Relaxed structures from a DFT study of interstitial H at the Al core of the 90° Shockley partial in AlAs (F-43m)

They can include metastable forms and reference structures, such as a clean host or a free molecule. Learned potentials proposed many of the starting structures, and made any amorphous part.

The defect in the dipole's cell (Al288As288H, charge +3), relaxed in r2SCAN:
577
Lattice="19.6482 -19.728 0.0167 22.0094 19.728 -0.0284 0 0 16.0645" pbc="T T T"
As 20.435 -16.854 0.012
Al 22.725 -16.014 0.014
As 15.678 -13.562 0.012
As 22.628 -13.558 0.01
Al 18.003 -12.738 0.012
As 10.988 -10.274 0.023
As 17.977 -10.273 0.007
Al 20.298 -9.454 0.004
As 27.228 -6.995 0
Al 29.538 -6.212 0.02
Al 8.623 -6.131 0.015
As 8.55 -3.653 0.015
As 29.606 -3.747 0.015
Al 3.815 -2.875 0.009
Al 1.094 0.419 0.011
Al 8.04 0.458 0.031
As 35.474 2.828 0.009
Al 23.53 3.718 -0.012
Al 37.798 3.704 -0.013
As 30.651 6.113 0.038
As 16.734 6.188 -0.004
As 23.636 6.174 -0.005
Al 19.048 6.995 -0.007
Al 25.969 6.989 0.003
Al 32.988 6.962 0.004
As 12.158 9.431 -0.011
As 19.061 9.445 0.002
As 26.004 9.455 -0.001
Al 14.461 10.225 0.024
Al 21.366 10.278 -0.006
Al 28.332 10.277 0.012
As 21.324 12.737 -0.009
As 28.31 12.751 -0.005
Al 16.723 13.483 -0.005
Al 23.631 13.561 -0.012
As 23.516 16.022 -0.023
Al 18.886 16.826 -0.023
As 3.44 -0.425 0.062
Al 30.637 3.631 0.098
As 14.432 12.666 0.072
Al 31.923 -3.02 0.229
As 32.48 -0.613 0.744
As 34.781 -0.621 1.749
Al 11.067 0.665 1.815
As 12.245 -3.613 1.894
As 28.853 -0.474 1.938
Al 24.376 0.43 1.928
As 16.978 -16.847 2.014
Al 19.287 -16.015 2.019
As 19.171 -13.559 2.017
As 26.058 -13.514 1.999
Al 14.476 -12.771 2.021
Al 21.477 -12.733 2.016
As 14.475 -10.286 2.015
As 21.449 -10.277 2.01
As 28.334 -10.263 2.001
Al 16.811 -9.461 2.017
Al 30.651 -9.515 2.008
Al 9.824 -9.422 2.035
Al 23.753 -9.444 2.01
As 30.643 -7.086 2.013
As 16.858 -6.987 2.017
As 23.789 -6.989 2.005
As 9.834 -6.923 2.025
Al 19.198 -6.171 2.008
Al 26.097 -6.18 2.004
Al 12.185 -6.112 1.967
As 5.034 -3.676 2.029
As 19.334 -3.705 2.009
As 26.197 -3.72 1.995
Al 35.152 -3.052 2.016
Al 14.672 -2.89 1.964
Al 21.678 -2.865 1.996
Al 28.505 -2.932 2.013
As 15.109 -0.431 2.012
As 22.019 -0.414 1.978
Al 4.612 0.434 2.034
Al 17.492 0.423 1.996
Al 39.322 0.43 1.97
As 4.224 2.876 2.005
As 17.741 2.871 1.994
As 24.692 2.878 1.986
As 10.927 3.042 1.957
Al 34.198 3.581 2.02
Al 20.069 3.708 1.994
Al 27.063 3.68 1.998
Al 6.469 3.779 1.964
Al 13.25 3.797 2.024
As 27.139 6.148 2.006
As 34.148 6.077 2.003
As 13.284 6.22 1.998
As 20.17 6.162 2.003
Al 8.697 7.035 1.965
Al 15.603 6.989 2.013
Al 22.487 6.999 2.003
Al 29.485 6.953 2.049
As 15.608 9.426 2.028
As 29.511 9.441 2.021
As 22.52 9.46 2.004
Al 17.909 10.25 2.012
Al 24.84 10.285 2.005
As 17.868 12.702 2.013
As 24.812 12.751 1.999
Al 20.158 13.544 2
Al 27.132 13.581 2.004
As 20.04 16.002 1.986
Al 22.326 16.845 1.983
As 21.997 19.301 1.986
Al 32.935 -6.306 2.121
Al 7.358 -2.832 2.054
As 7.033 -0.362 2.114
As 31.766 2.781 2.153
As 32.892 -3.873 2.265
Al 31.082 0.411 2.476
As 11.795 -0.451 3.84
As 38.12 -0.427 3.92
Al 27.705 0.416 3.893
Al 35.739 0.414 3.886
As 20.44 -16.854 4.026
Al 22.73 -16.015 4.034
As 15.676 -13.571 4.024
As 22.623 -13.564 4.025
Al 18.001 -12.745 4.023
Al 24.911 -12.727 4.022
As 10.99 -10.285 4.036
As 17.979 -10.282 4.019
As 24.881 -10.282 4.017
Al 20.3 -9.459 4.018
Al 27.181 -9.482 4.011
Al 13.316 -9.424 4.018
As 20.345 -6.998 4.011
As 27.184 -7.048 4.013
As 13.339 -6.928 4.003
Al 29.501 -6.336 4.021
Al 22.66 -6.164 4.01
Al 8.673 -6.054 4.041
Al 15.697 -6.139 4.017
As 29.493 -3.918 4.004
As 36.286 -3.776 4.046
As 15.795 -3.656 4.019
As 22.789 -3.705 4.002
As 8.689 -3.521 4.047
Al 3.792 -2.88 4.027
Al 11.153 -2.868 3.967
Al 18.187 -2.869 4.008
Al 25.108 -2.877 3.999
As 3.462 -0.422 4.019
As 18.519 -0.416 4.037
As 25.402 -0.423 3.967
Al 1.125 0.422 3.999
Al 20.894 0.424 3.997
As 28.213 2.838 4.028
As 14.333 2.893 3.998
As 21.196 2.873 3.998
As 35.453 2.855 4.008
As 7.546 3.062 4.029
Al 16.65 3.711 4.013
Al 23.536 3.71 3.994
Al 37.794 3.696 3.987
Al 9.836 3.854 4.012
As 16.722 6.158 4.019
As 23.644 6.172 4.005
As 9.842 6.271 3.983
Al 32.99 6.949 4.019
Al 12.154 7.028 4.011
Al 19.033 6.981 4.012
Al 25.976 6.995 4.011
As 19.055 9.432 4.015
As 12.149 9.456 4.014
As 26.019 9.468 4.01
Al 14.467 10.212 4.045
Al 21.359 10.27 4.012
Al 28.349 10.303 4.022
As 21.318 12.729 4.007
As 28.351 12.794 4.01
Al 16.724 13.497 4.03
Al 23.623 13.554 4.005
As 23.501 16.014 3.993
Al 18.883 16.847 3.984
Al 14.091 0.457 4.054
Al 30.623 3.623 4.149
As 30.647 6.105 4.081
As 14.449 12.643 4.088
Al 7.686 0.666 4.235
Al 31.704 -3.045 4.267
H 9.277 0.533 4.689
As 31.19 -0.626 4.801
Al 10.646 0.641 5.683
As 28.878 -0.619 5.774
As 34.811 -0.484 5.927
Al 39.303 0.419 5.937
As 16.957 -16.856 6.026
Al 19.273 -16.026 6.034
As 19.162 -13.569 6.034
As 26.05 -13.501 6.05
Al 14.512 -12.733 6.033
Al 21.47 -12.742 6.035
As 14.492 -10.261 6.022
As 21.441 -10.285 6.028
As 28.334 -10.255 6.024
Al 23.744 -9.454 6.024
Al 30.647 -9.493 6.043
Al 9.826 -9.426 6.045
Al 16.825 -9.448 6.023
As 30.642 -7.06 6.05
As 16.868 -6.981 6.012
As 23.774 -7.003 6.021
As 9.838 -6.927 6.044
Al 19.205 -6.167 6.016
Al 26.082 -6.209 6.022
Al 12.186 -6.101 6.032
As 26.158 -3.759 6.016
As 5 -3.712 6.03
As 19.339 -3.706 6.005
As 12.25 -3.6 6.043
Al 28.468 -3.038 6.001
Al 7.31 -2.852 6.044
Al 21.68 -2.866 6.008
Al 35.129 -2.947 6.036
As 22.018 -0.417 5.996
Al 24.348 0.441 5.987
As 4.202 2.878 6.036
As 17.749 2.865 6.016
As 24.674 2.887 6.009
As 10.977 3.009 5.982
Al 20.072 3.701 6.009
Al 27.032 3.702 6.012
Al 13.289 3.775 6.018
As 13.291 6.207 6.008
As 20.173 6.158 6.017
As 27.13 6.165 6.025
As 34.196 6.156 6.026
Al 8.696 7.04 6.007
Al 15.604 6.989 6.033
Al 22.489 6.991 6.014
As 22.518 9.451 6.018
As 29.507 9.455 6.036
Al 17.914 10.243 6.026
Al 24.836 10.271 6.019
As 17.879 12.69 6.026
As 24.799 12.734 6.012
Al 20.162 13.552 6.014
Al 27.116 13.555 6.015
As 20.041 16.014 5.996
Al 22.328 16.854 6
As 22.013 19.313 5.976
Al 32.945 -6.297 6.108
Al 14.665 -2.814 6.053
Al 4.45 0.421 6.083
Al 17.379 0.424 6.058
Al 34.276 3.691 6.051
Al 6.448 3.792 6.075
Al 29.473 6.975 6.064
As 15.611 9.427 6.051
As 32.911 -3.859 6.195
As 6.743 -0.431 6.156
As 14.981 -0.357 6.163
As 31.944 2.831 6.172
Al 32.598 0.453 6.488
As 10.181 -0.44 7.798
As 25.557 -0.416 7.936
Al 27.944 0.422 7.906
Al 35.967 0.395 7.887
As 20.426 -16.857 8.046
As 15.679 -13.563 8.045
As 22.624 -13.558 8.046
Al 18.003 -12.739 8.044
Al 24.904 -12.686 8.048
As 17.977 -10.274 8.035
As 24.893 -10.242 8.036
Al 20.299 -9.453 8.036
Al 13.324 -9.446 8.035
Al 27.2 -9.438 8.031
As 13.369 -6.967 8.016
As 20.341 -6.99 8.028
As 27.227 -6.99 8.033
Al 15.719 -6.164 8.023
Al 22.66 -6.16 8.028
As 36.281 -3.796 8.024
As 15.855 -3.701 8.011
As 22.793 -3.696 8.019
As 29.606 -3.745 8.047
Al 18.219 -2.877 8.018
Al 25.117 -2.861 8.016
Al 10.841 -2.843 7.96
As 18.589 -0.433 7.995
As 38.274 -0.436 7.979
Al 20.911 0.427 7.994
As 35.475 2.828 8.042
As 7.619 2.905 8.032
As 21.202 2.876 8.017
As 28.242 2.86 7.999
As 14.415 3.019 8.025
Al 23.534 3.717 8.018
Al 37.799 3.703 8.02
Al 9.862 3.81 8.016
Al 16.703 3.772 8.027
As 9.851 6.238 7.998
As 16.759 6.206 8.036
As 23.637 6.173 8.026
Al 12.159 7.01 8.02
Al 19.06 7.01 8.029
Al 25.968 6.986 8.035
Al 32.988 6.961 8.037
As 12.155 9.439 8.022
As 26 9.45 8.032
As 19.07 9.457 8.036
Al 21.372 10.284 8.027
Al 28.326 10.268 8.045
As 21.325 12.742 8.024
As 28.297 12.737 8.03
Al 16.725 13.486 8.028
Al 23.631 13.562 8.022
As 23.511 16.022 8.011
Al 18.888 16.828 8.01
Al 22.714 -16.016 8.059
As 10.989 -10.276 8.057
Al 8.606 -6.151 8.055
Al 29.539 -6.211 8.052
As 8.515 -3.685 8.06
Al 3.807 -2.874 8.053
As 3.439 -0.423 8.121
Al 1.096 0.417 8.052
Al 7.9 0.448 8.118
Al 30.636 3.63 8.129
As 30.65 6.112 8.07
Al 14.461 10.229 8.06
As 14.432 12.669 8.105
Al 31.924 -3.019 8.261
Al 13.978 0.624 8.271
As 32.48 -0.612 8.776
Al 11.668 0.628 9.434
As 34.781 -0.619 9.781
As 12.266 -3.589 9.904
As 16.978 -16.847 10.049
As 26.059 -13.516 10.034
As 14.475 -10.287 10.048
As 21.448 -10.275 10.043
As 28.332 -10.258 10.032
Al 16.812 -9.462 10.045
Al 30.649 -9.509 10.042
Al 23.751 -9.441 10.046
As 30.643 -7.081 10.046
As 16.861 -6.991 10.04
As 23.787 -6.985 10.038
Al 19.198 -6.171 10.037
Al 26.095 -6.176 10.037
Al 12.192 -6.085 9.991
As 19.338 -3.706 10.032
As 26.195 -3.716 10.027
Al 35.153 -3.05 10.049
Al 21.68 -2.862 10.024
Al 28.503 -2.931 10.045
Al 14.708 -2.834 9.999
As 28.848 -0.473 9.969
As 15.296 -0.436 10.039
As 22.039 -0.413 9.992
Al 17.57 0.416 10.029
Al 24.388 0.431 9.953
Al 39.328 0.431 10.007
As 4.218 2.87 10.04
As 10.974 2.946 9.98
As 17.781 2.872 10.027
As 24.698 2.88 10.017
Al 20.087 3.713 10.03
Al 27.065 3.682 10.03
Al 6.466 3.771 10.02
Al 13.237 3.826 9.996
As 34.148 6.077 10.036
As 13.3 6.249 10.037
As 20.184 6.167 10.035
As 27.142 6.15 10.039
Al 8.698 7.04 10
Al 15.613 7.004 10.041
Al 22.495 7.003 10.036
As 22.525 9.463 10.037
Al 17.915 10.26 10.044
Al 24.842 10.287 10.039
As 17.872 12.71 10.047
As 24.812 12.752 10.033
Al 20.162 13.549 10.034
Al 27.13 13.583 10.04
As 20.042 16.006 10.02
Al 22.328 16.848 10.02
As 22.005 19.304 10.031
Al 19.287 -16.015 10.057
As 19.171 -13.559 10.051
Al 14.476 -12.771 10.054
Al 21.477 -12.733 10.053
Al 9.828 -9.416 10.068
As 9.843 -6.918 10.057
As 5.032 -3.677 10.064
Al 7.351 -2.807 10.1
Al 4.634 0.429 10.105
Al 34.198 3.58 10.053
Al 29.487 6.956 10.082
As 15.616 9.44 10.062
As 29.515 9.443 10.054
Al 32.936 -6.303 10.154
As 7.02 -0.353 10.236
As 31.765 2.781 10.185
As 32.893 -3.87 10.298
Al 31.08 0.411 10.507
As 11.824 -0.397 11.73
Al 27.704 0.417 11.927
Al 35.739 0.415 11.918
Al 27.18 -9.48 12.043
Al 13.315 -9.418 12.048
As 20.343 -6.995 12.044
As 27.183 -7.045 12.046
As 13.34 -6.922 12.028
Al 15.703 -6.153 12.044
Al 22.659 -6.161 12.044
As 29.491 -3.917 12.037
As 15.817 -3.682 12.037
As 22.788 -3.701 12.035
Al 18.205 -2.873 12.037
Al 25.107 -2.874 12.033
Al 11.194 -2.778 11.964
As 18.631 -0.432 12.05
As 25.399 -0.419 12.003
As 38.119 -0.426 11.952
Al 1.138 0.424 12.047
Al 14.115 0.42 11.972
Al 20.963 0.425 12.032
As 14.34 2.877 11.975
As 21.215 2.878 12.036
As 35.452 2.856 12.041
As 7.564 3.009 12.04
Al 16.642 3.705 12.016
Al 23.548 3.716 12.03
Al 37.794 3.697 12.021
Al 9.842 3.829 11.98
As 16.729 6.155 12.043
As 23.651 6.177 12.039
As 9.853 6.259 11.996
Al 12.152 7.04 12.032
Al 19.037 6.982 12.039
Al 25.982 7.001 12.044
As 19.059 9.434 12.047
As 12.15 9.467 12.048
As 26.024 9.473 12.043
Al 21.362 10.272 12.044
As 21.32 12.731 12.041
As 28.363 12.803 12.041
Al 23.626 13.557 12.038
As 23.505 16.017 12.028
Al 18.883 16.849 12.018
As 20.444 -16.853 12.063
Al 22.736 -16.019 12.069
As 15.676 -13.57 12.057
As 22.626 -13.566 12.06
Al 18.001 -12.744 12.056
Al 24.916 -12.729 12.054
As 10.991 -10.283 12.068
As 17.979 -10.281 12.051
As 24.881 -10.283 12.05
Al 20.299 -9.457 12.05
Al 29.5 -6.334 12.054
Al 8.684 -6.028 12.065
As 36.287 -3.774 12.08
As 8.72 -3.502 12.07
Al 3.797 -2.876 12.063
As 3.475 -0.42 12.083
As 28.214 2.84 12.062
As 30.647 6.107 12.114
Al 32.99 6.951 12.051
Al 14.468 10.217 12.075
Al 28.355 10.312 12.053
As 14.45 12.648 12.121
Al 16.725 13.5 12.063
Al 30.623 3.624 12.182
Al 31.703 -3.044 12.3
Al 8.049 0.615 12.315
As 31.188 -0.625 12.834
Al 10.399 0.674 13.378
As 28.876 -0.619 13.808
Al 13.244 3.768 13.943
As 16.869 -6.985 14.047
As 26.157 -3.759 14.05
As 19.344 -3.708 14.042
Al 28.467 -3.038 14.035
Al 21.686 -2.866 14.046
As 34.809 -0.484 13.958
As 15.125 -0.436 14.027
Al 17.504 0.421 14.034
Al 24.359 0.443 14.033
Al 39.299 0.419 13.969
As 17.744 2.871 14.036
As 24.679 2.889 14.047
As 10.969 2.985 13.966
Al 20.075 3.706 14.039
Al 27.035 3.705 14.048
As 13.294 6.2 14.026
As 20.173 6.161 14.048
Al 8.704 7.034 14.012
Al 15.601 6.988 14.046
Al 22.492 6.994 14.046
As 24.807 12.74 14.044
Al 20.162 13.551 14.046
Al 27.126 13.565 14.043
As 20.042 16.013 14.029
Al 22.329 16.853 14.032
As 22.007 19.312 14.009
As 16.958 -16.855 14.059
Al 19.275 -16.025 14.066
As 19.162 -13.567 14.067
As 26.062 -13.514 14.076
Al 14.511 -12.731 14.065
Al 21.471 -12.741 14.065
As 14.491 -10.258 14.053
As 21.441 -10.284 14.061
As 28.336 -10.259 14.052
Al 16.825 -9.451 14.058
Al 23.744 -9.454 14.055
Al 30.647 -9.492 14.075
Al 9.829 -9.418 14.075
As 30.642 -7.059 14.084
As 23.773 -7.002 14.054
As 9.843 -6.918 14.07
Al 32.944 -6.296 14.141
Al 19.205 -6.17 14.052
Al 26.082 -6.209 14.055
Al 12.188 -6.087 14.055
As 5.021 -3.702 14.059
As 12.251 -3.584 14.057
Al 14.677 -2.886 14.068
Al 35.128 -2.947 14.068
Al 7.334 -2.831 14.06
As 22.035 -0.417 14.054
Al 4.521 0.425 14.122
As 4.223 2.877 14.067
Al 34.275 3.692 14.084
Al 6.479 3.773 14.06
As 27.132 6.168 14.059
As 34.196 6.156 14.058
Al 29.475 6.979 14.097
As 15.612 9.426 14.08
As 22.521 9.454 14.051
As 29.51 9.46 14.068
Al 17.914 10.241 14.055
Al 24.84 10.276 14.051
As 17.88 12.688 14.058
As 32.91 -3.859 14.228
As 6.826 -0.416 14.18
As 31.944 2.831 14.205
Al 32.596 0.453 14.52
As 10.494 -0.349 15.789
Al 27.945 0.421 15.943
Al 35.964 0.395 15.919
As 13.364 -6.963 16.045
Al 10.883 -2.818 16.004
As 25.56 -0.417 15.981
As 38.268 -0.438 16.009
Al 20.906 0.426 16.045
Al 14.482 0.656 16.037
As 28.244 2.86 16.034
As 14.322 3.028 16.027
Al 9.852 3.827 15.956
Al 16.683 3.754 16.046
As 9.851 6.247 16.022
Al 12.16 7.002 16.034
Al 24.91 -12.691 16.066
As 24.895 -10.246 16.066
Al 13.323 -9.444 16.066
Al 27.202 -9.445 16.059
As 20.341 -6.99 16.065
Al 15.719 -6.178 16.061
Al 22.661 -6.161 16.063
As 36.28 -3.799 16.056
As 15.857 -3.71 16.052
As 22.795 -3.697 16.057
Al 18.224 -2.885 16.054
Al 25.119 -2.862 16.052
As 18.57 -0.433 16.052
As 7.631 2.899 16.053
As 21.192 2.876 16.052
